* monoclinic cobalt diarsenide, (100) surface, NM calculation: DFT-r2SCAN surface formation energy 1.1 J/m2
* AlF6LiRb2 in Fm-3m, #225, (111) surface: DFT-r2SCAN surface formation energy 0.3 J/m2
* BaLi2O8W2 in C2/c, #15, (011) surface: DFT-r2SCAN surface formation energy 0.4 J/m2
* IrMnSn in F-43m, #216, (331) surface: DFT-r2SCAN surface formation energy 1.4 J/m2
* sulvanite-type Cu3TaS4 in P-43m, (110) surface: DFT-r2SCAN surface formation energy 0.7 J/m2
* I6NbTl in R3, #146, (01-12) surface: r²SCAN+rVV10 (remark: may be polar) surface formation energy 0.2 J/m2
* Th3P4-type Sb4Th3, (321) surface: DFT-r2SCAN surface formation energy 0.9 J/m2
* ZnB2Se4 in I-4, (102) surface: DFT-PBEsol surface formation energy 0.5 J/m2
* AlNb6Ta in Pmm2, #25, (012) surface: DFT-r2SCAN surface formation energy 2.4 J/m2
* RhSn in P-62m, (20-21) surface: DFT-r2SCAN surface formation energy 1.4 J/m2
* wurtzite GaP in P63mc, (10-13) surface: DFT-r2SCAN surface formation energy 1.0 J/m2 [experiment: GaP (F-43m): surface energy = 0.94 J/m² ((110) face, fracture energy, fracture experiments)]
* Re4Al3 in I4/mmm, (001) surface: DFT-r2SCAN surface formation energy 2.2 J/m2
* nickel dichromate in P21, #4, (001) surface: r²SCAN+U surface formation energy 0.3 J/m2
* Hf6N15Sc8Zn in R3m, #160, (0001) surface: DFT-r2SCAN surface formation energy 1.0 J/m2
* PbSn2O6 in P21/c, (001) surface: DFT-r2SCAN surface formation energy 1.3 J/m2
* B4 magnesium sulfide, (11-20) surface: DFT-r2SCAN surface formation energy 0.7 J/m2
* InMoO3 in R3c, #161, (11-23) surface: r²SCAN+U (remark: may be polar) surface formation energy 1.6 J/m2
* BiScSe2 in R-3m, #166, (01-15) surface: r²SCAN+rVV10 (remark: perhaps lowered by a distortion) surface formation energy 0.4 J/m2
* P4O6Se in P21/c, (102) surface: r²SCAN+rVV10 surface formation energy 0.2 J/m2
* anti-Th3P4-type As3Pr4, (310) surface: r²SCAN+rVV10 surface formation energy 1.2 J/m2
* Ba2Ge3Sn3 in P-6m2, #187, (10-10) surface: DFT-r2SCAN surface formation energy 0.4 J/m2
* Cu2GaInO4 in P-3m1, #164, (10-10) surface: DFT-r2SCAN surface formation energy 0.7 J/m2
* Ca2Hf3O8 in C2/m, (31-1) surface: DFT-r2SCAN surface formation energy 1.0 J/m2
* osmium digermanide in C2/m, #12, (10-1) surface: DFT-r2SCAN surface formation energy 1.2 J/m2
* wurtzite LaN in P63mc, (10-10) surface: DFT-r2SCAN surface formation energy 0.8 J/m2
* LiMg2SbP in P21, (10-2) surface: r²SCAN+rVV10 (remark: perhaps lowered by a distortion) surface formation energy 0.6 J/m2
* B6Mn4O13 in I-43m, #217, (310) surface: r²SCAN+U (remark: may be polar) surface formation energy 1.2 J/m2
* sodium hexafluoroaluminate in R3, #146, (01-15) surface: DFT-r2SCAN surface formation energy 0.6 J/m2
* orthorhombic gadolinium aluminate, (120) surface: DFT-r2SCAN surface formation energy 1.7 J/m2
* MnO5Y2 in C2/m, #12, (310) surface: DFT-PBEsol surface formation energy 1.3 J/m2
* Li3Zr3Se4S2 in Fddd, (130) surface: DFT-r2SCAN surface formation energy 0.5 J/m2
* Ag2Cd3HgO24Sr4V6 in P1, #1, (100) surface: DFT-r2SCAN (remark: perhaps lowered by a distortion) surface formation energy 0.5 J/m2